Simulation summary

DFT (r2SCAN) run on Ga7AlAs8 (space group F-43m), tungsten at the aluminum position (WAl), chemically ordered alloy (remark: this charge state isn't settled) finished: Bader charge on W for defect charge state q = 0 = 0.87 e